Simulation summary

According to ωB97X-D3(BJ), gaseous Co(CO)(NO)(CNMe) (name: carbonyl(methyl isocyanide)(nitrosyl)cobalt) has a zero-point vibrational energy (ZPVE) of 1.706 eV.

At the RPBE//rev-vdW-DF2 level, the surface reaction AlH(CH$_{3}$)$_{2}$Br* + TiBr$_{3}$* ⟶ Al(CH$_{3}$)$_{2}$Br* + TiHBr$_{3}$* on the Al-terminated Al$_{3}$Ti(110) slab (remark: the program warned about an electronic state; the path may rise further; only an estimate, as no saddle converged; further bonds break past the saddle) shows a reaction barrier referenced to the separately adsorbed reactants of 0.67 eV.

According to r2SCAN+rVV10, wurtzite-type Zn$_{0.67}$Mg$_{0.33}$O containing Hf at 2.08% of cation sites and charge-balancing cation vacancies at 2.08% of cation sites (zero pressure, one Zn$_{30}$Mg$_{16}$HfO$_{48}$ SQS, single-domain state) (remark: not checked against measurements) has an elastic constant C$_{11}$ of 198 GPa, an elastic constant C$_{12}$ of 121 GPa, an elastic constant C$_{13}$ of 106 GPa, an elastic constant C$_{33}$ of 134 GPa and an elastic constant C$_{44}$ of 43 GPa.

According to HSE06 on r2SCAN geometries, an O atom (bonded to 3 Ga at 1.83 to 1.89 Å) in a-InGaZnO$_{4}$ (cooling rate 270 K/ps) (pristine, quenched model 5) (remark: such values missed their lab check; a learned potential made the glass) has an electric quadrupole coupling constant C_Q of the O-17 nucleus of 5.72 MHz.

According to r2SCAN+rVV10, Me2O adsorbed on hydroxylated α-Al2O3(0001), with 15.3 bridging OH per nm² (non-dissociative adsorption, θ = 0.73 nm⁻²) has a minimum H-bond length, surface O-H···O (H···acceptor distance) of 1.84 Å and a largest change in C-O bond length on adsorption of 0.010 Å.

According to a collision-limit estimate on ωB97M-V//PBE0-D3(BJ), the gas-phase reaction GaCl2(NHEt) → GaCl2 + NHEt (remark: not checked against measurements) has a log10 k$_{∞}$ (s⁻¹), upper bound, 200 °C of -17.5, a log10 k$_{∞}$ (s⁻¹), upper bound, 300 °C of -11.1 and a log10 k$_{∞}$ (s⁻¹), upper bound, 400 °C of -6.6.

According to r2SCAN with HSE06 band edges, Mo in an interstitial position in B-Nb$_{2}$O$_{5}$ (space group C2/c) (remark: a lower state may be missing; less sure for a partly filled d or f shell; the host's gap is unsure) has a (+1/0) CTL above the VBM of 3.35 eV and a (+1/0) CTL below the CBM of 0.71 eV.

According to r2SCAN+rVV10//rev-vdW-DF2, the reaction Mo((CH3)3CN)2(N(CH3)2)2* → Mo((CH3)3CN)2(CH3NCH2)(N(CH3)2)* + H* on Mo(111) (remark: this method puts whole depositions too far uphill) has a ΔE$_{r}$ (each adsorbed species calculated separately) of -0.90 eV.

At the r2SCAN+rVV10 level, a rearranged form of fluorinated β-Ga2O3(010), with terminal F and bridging F, after replacing 0.7 O per nm² by 2 F each (1.37 nm² slab cell) shows a change in vacuum level on surface modification, aligned to the potential in the slab interior of -0.04 eV.

At the PBE0-D3(BJ) level, the gas-phase reaction Al(N(CH3)2)2Br → Al(N(CH3)2)Br + N(CH3)2 (remark: not checked against measurements) shows a ΔH$_{r}$(T = 298 K) of 354.4 kJ mol⁻¹ and a molar reaction entropy at 298 K, 1 bar of 193 J/(mol K).

According to PW6B95-D3(BJ)//ωB97X-D3(BJ), an intermediate formed when Ta(CH$_{3}$)$_{3}$Cl$_{2}$ undergoes gas-phase ligand exchange with BH$_{3}$ to yield TaH(CH$_{3}$)$_{2}$Cl$_{2}$ and BH$_{2}$CH$_{3}$ (singlet, with both the reactant and the product bonds) (remark: not checked against measurements) has an enthalpy change from the free reactants at 298 K of -86.2 kJ mol⁻¹.

At the CCSD(T)//ωB97X-D3(BJ) level, the gas-phase dissociation GeMe3(vinyl) → GeMe2(vinyl) + CH3 (remark: not checked against measurements) shows a bond dissociation energy (BDE) at 0 K of 3.42 eV.

At the DFT (r2SCAN) level, slip by 1/2[1-10] on (111) in BAs (space group F$\bar{4}$3m) (shuffle set, 2% biaxial compressive strain in the slip plane) (remark: not checked against measurements) shows a γ$_{us}$ (normal relaxation only) of 3146 mJ/m², a fractional slip displacement at the energy maximum, relaxed only along the plane normal of 0.5 and an ideal shear strength (atoms relaxed only normal to the slip plane) of 33.04 GPa.

According to HSE06-D3//r2SCAN+rVV10, tBuNH2 adsorbed on bare Si(100), with buckled dimers (p(2×2)) (non-dissociative adsorption, θ = 0.85 nm⁻²) (remark: the same calculation in r2SCAN+rVV10 missed its lab check) has an adsorption energy, defined as E(adsorbate/surface) − E(surface) − E(free adsorbate) of -2.00 eV.

At the DFT (r2SCAN) level, ZrO$_{2}$ in the tetragonal P42/nmc structure with Ca replacing 3.12% of the cations, charge-balanced by vacancies on 1.56% of the O sites (ε$_{xx}$ = ε$_{yy}$ = -2% referred to the polar phase's (001) plane, this phase's own lowest-energy orientation, one SQS realization, Zr$_{31}$CaO$_{63}$) (remark: not checked against measurements) shows a mean high-frequency relative permittivity of 5.03.

At the PBE0-D3(BJ)//ωB97X-D3(BJ) level, the gas-phase dissociation GaH2(OSiMe3) → GaH2 + OSiMe3 (remark: not checked against measurements) shows a bond dissociation energy (BDE) at 0 K of 4.57 eV.